First-principles data

Crystal & Case & Theory & Remark & 0 K thermochemical threshold energy [eV] \\
\hline
GeI2 + F⁻ channel of DEA to gaseous GeFI2 & - & PBE0-D3(BJ)//ωB97X-D3(BJ) & not checked against measurements & 0.18 \\
gas-phase dissociative ionization e⁻ + SiF3(StBu) → SiF2(StBu)⁺ + F + 2 e⁻ & - & B2GP-PLYP-D3(BJ)//ωB97X-D3(BJ) & not checked against measurements & 13.91 \\
dissociative attachment of a free electron to SnH2I2 (gas phase, products SnHI2⁻ and H) & - & PBE0-D3(BJ)//ωB97X-D3(BJ) & not checked against measurements & -0.50 \\
gas-phase ion-pair formation e⁻ + Sr(allyl)2 → Sr(allyl)⁺ + allyl⁻ + e⁻ & - & r²SCAN-D4//ωB97X-D3(BJ) & not checked against measurements & 6.85 \\
gas-phase electron-impact dissociative ionization GaClBr + e⁻ → Cl⁺ + GaBr + 2e⁻ & - & B2GP-PLYP-D3(BJ)//ωB97X-D3(BJ) & not checked against measurements & 14.95 \\
the gas-phase ion-pair formation e⁻ + AlH2F → AlH2⁺ + F⁻ + e⁻ & - & B2GP-PLYP-D3(BJ)//ωB97X-D3(BJ) & not checked against measurements & 10.47 \\
gas-phase dissociative ionization e⁻ + SiF3(NHtBu) → SiF2(NHtBu) + F⁺ + 2 e⁻ & - & r²SCAN-D4//ωB97X-D3(BJ) & not checked against measurements & 24.38 \\
gas-phase ion-pair formation e⁻ + AuCl(CNMe) → AuCl⁻ + CNMe⁺ + e⁻ & CNMe: methyl isocyanide & B2GP-PLYP-D3(BJ)//ωB97X-D3(BJ) & not checked against measurements & 12.11 \\
gas-phase dissociative ionization e⁻ + Zr(vinyl)(OMe)3 → Zr(OMe)3⁺ + C2H3 + 2 e⁻ & - & ωB97M-V//ωB97X-D3(BJ) & not checked against measurements & 9.32 \\
gas-phase ion-pair formation e⁻ + InMe(NH2)2 → In(NH2)2⁺ + CH3⁻ + e⁻ & - & r²SCAN-D4//ωB97X-D3(BJ) & not checked against measurements & 9.31 \\
dissociative ionization of gas-phase WSF2 by electron impact to give WSF⁺ + F + 2e⁻ & - & r²SCAN-D4//ωB97X-D3(BJ) & not checked against measurements & 14.51 \\
gas-phase ion-pair formation e⁻ + InCl(NEt2) → In(NEt2)⁺ + Cl⁻ + e⁻ & - & ωB97M-V//ωB97X-D3(BJ) & not checked against measurements & 5.63 \\